First-principles data

DFT (r2SCAN) run on TiNi8Ga3 in P2/m finished: calculated density = 8.78 g/cm^3, decomposition energy ΔE_d (compound minus competing phases) = 10 meV per atom, cohesive energy = 4.59 eV per atom, N(E_F) = 0.37 per eV per atom
DFT (r2SCAN) run on Cu11Zn4GeSe16 in R3m finished: calculated density = 5.67 g/cm^3, decomposition energy ΔE_d (compound minus competing phases) = 26 meV per atom, cohesive energy = 3.27 eV per atom, N(E_F) = 0.59 per eV per atom
DFT (r2SCAN) run on CdBi2O in Pmna finished: calculated density = 9.28 g/cm^3, decomposition energy ΔE_d (compound minus competing phases) = 38 meV per atom, cohesive energy = 2.71 eV per atom, N(E_F) = 0.06 per eV per atom
r2SCAN+rVV10 run on Cd4Te3Se in Pmm2 finished: calculated density = 5.74 g/cm^3, decomposition energy ΔE_d (compound minus competing phases) = 8 meV per atom, cohesive energy = 2.50 eV per atom
rev-vdW-DF2 run on wurtzite-derived Mg2SbN3 in Cmc21 finished: calculated density = 4.28 g/cm^3, decomposition energy ΔE_d (compound minus competing phases) = 26 meV per atom
DFT (r2SCAN) run on SbAs in P63mc finished: calculated density = 5.45 g/cm^3, decomposition energy ΔE_d (compound minus competing phases) = 6 meV per atom, cohesive energy = 2.70 eV per atom, N(E_F) = 0.13 per eV per atom [observed: SbAs (hexagonal, R-3m): density 6 g/cm³ (298 K)]
r2SCAN+U run on BiCuO2 in Pbca finished: calculated density = 8.22 g/cm^3, decomposition energy ΔE_d (compound minus competing phases) = 122 meV per atom
DFT (r2SCAN) run on LiCa2NiN2 in Pmmm finished: calculated density = 3.25 g/cm^3, decomposition energy ΔE_d (compound minus competing phases) = 36 meV per atom, cohesive energy = 4.07 eV per atom, N(E_F) = 0.19 per eV per atom
DFT (r2SCAN) run on MgCoAl4 in Cmcm finished: calculated density = 3.30 g/cm^3, cohesive energy = 3.62 eV per atom, N(E_F) = 0.392 per eV per atom
r2SCAN+rVV10 run on VO2F in Cmcm finished: calculated density = 3.65 g/cm^3, cohesive energy = 5.51 eV per atom
DFT (r2SCAN) run on Rh2Pt in Immm finished: calculated density = 15.58 g/cm^3, decomposition energy ΔE_d (compound minus competing phases) = 2 meV per atom, cohesive energy = 5.52 eV per atom, N(E_F) = 1.52 per eV per atom
DFT (r2SCAN) run on Cu2In6O5Br5 in Cmcm finished: calculated density = 5.28 g/cm^3, decomposition energy ΔE_d (compound minus competing phases) = 77 meV per atom, cohesive energy = 3.56 eV per atom, N(E_F) = 0.08 per eV per atom
r2SCAN+U run on Bi2FeScO6 in Pc finished: calculated density = 7.72 g/cm^3, decomposition energy ΔE_d (compound minus competing phases) = 27 meV per atom
DFT (r2SCAN) run on Mo2SiAs in P-6m2 finished: calculated density = 7.92 g/cm^3, decomposition energy ΔE_d (compound minus competing phases) = 88 meV per atom, cohesive energy = 4.97 eV per atom, N(E_F) = 0.50 per eV per atom
DFT (r2SCAN) run on CsMgBi in P213 finished: calculated density = 4.78 g/cm^3, decomposition energy ΔE_d (compound minus competing phases) = 151 meV per atom, cohesive energy = 2.04 eV per atom
r2SCAN+rVV10 run on Ba2AuP in P2_1/m finished: calculated density = 6.51 g/cm^3, decomposition energy ΔE_d (compound minus competing phases) = 57 meV per atom, cohesive energy = 3.99 eV per atom
DFT (r2SCAN) run on BaCdSiO4 in Ama2 finished: calculated density = 5.17 g/cm^3, decomposition energy ΔE_d (compound minus competing phases) = 52 meV per atom, cohesive energy = 5.37 eV per atom
DFT (r2SCAN) run on Al3BC in P6_3/mmc finished: calculated density = 2.85 g/cm^3, cohesive energy = 5.11 eV per atom
r2SCAN+D4 run on ScTe2 in P-3m1 finished: calculated density = 5.45 g/cm^3, decomposition energy ΔE_d (compound minus competing phases) = 163 meV per atom, N(E_F) = 0.60 per eV per atom
DFT (r2SCAN) run on BiInSe2 in C2 finished: calculated density = 6.09 g/cm^3, decomposition energy ΔE_d (compound minus competing phases) = 105 meV per atom, cohesive energy = 2.86 eV per atom
r2SCAN+rVV10 run on Rb4Th2(P2Se6)3 in P-1 finished: calculated density = 4.64 g/cm^3, decomposition energy ΔE_d (compound minus competing phases) = -31 meV per atom, cohesive energy = 3.77 eV per atom
DFT (r2SCAN) run on Ca2LaTi3N6 in Pmmn finished: calculated density = 4.60 g/cm^3, decomposition energy ΔE_d (compound minus competing phases) = 11 meV per atom, cohesive energy = 5.90 eV per atom, N(E_F) = 0.16 per eV per atom
DFT (r2SCAN) run on AgSbTeO6 in Pna2_1 finished: calculated density = 6.69 g/cm^3, cohesive energy = 3.81 eV per atom
DFT (r2SCAN) run on C11b ReSi2 finished: calculated density = 10.29 g/cm^3, decomposition energy ΔE_d (compound minus competing phases) = 238 meV per atom, cohesive energy = 5.72 eV per atom, N(E_F) = 0.40 per eV per atom [observed: density 10.7 g/cm³ (MoSi2 type (C11b), X-ray density)]
r2SCAN+U run on rhombohedral BiFeO3 in R3c finished: calculated density = 8.29 g/cm^3, decomposition energy ΔE_d (compound minus competing phases) = 4 meV per atom [observed: density 8.4 g/cm³]
DFT (r2SCAN) run on Ba2CaAl2O6 in R-3m finished: calculated density = 4.47 g/cm^3, decomposition energy ΔE_d (compound minus competing phases) = 25 meV per atom, cohesive energy = 5.96 eV per atom
vdW-DF3-opt2 run on TcTe2 in C2/m finished: calculated density = 7.94 g/cm^3, decomposition energy ΔE_d (compound minus competing phases) = 82 meV per atom, N(E_F) = 0.34 per eV per atom [observed: TcTe2 (monoclinic): density 7.89 g/cm³ (calculated from lattice constants)]
r2SCAN+U run on Hf7Ti2O9 in P-62m finished: calculated density = 11.38 g/cm^3, decomposition energy ΔE_d (compound minus competing phases) = 164 meV per atom, N(E_F) = 0.02 per eV per atom
DFT (r2SCAN) run on monoclinic CoGe finished: calculated density = 8.43 g/cm^3, decomposition energy ΔE_d (compound minus competing phases) = 58 meV per atom, cohesive energy = 4.35 eV per atom, N(E_F) = 0.48 per eV per atom [observed: density 8.24 g/cm³ (Ni3Sn4 type, pycnometric)]
DFT (r2SCAN) run on Ag4SO4 in I-42m finished: calculated density = 6.31 g/cm^3, decomposition energy ΔE_d (compound minus competing phases) = 79 meV per atom, cohesive energy = 3.59 eV per atom
r2SCAN+rVV10 run on Zn4Sb2Te3 in P-4 finished: calculated density = 5.53 g/cm^3, cohesive energy = 2.54 eV per atom
DFT (r2SCAN) run on NaC6 in R-3m finished: calculated density = 2.17 g/cm^3, decomposition energy ΔE_d (compound minus competing phases) = 15 meV per atom, cohesive energy = 6.67 eV per atom, N(E_F) = 0.23 per eV per atom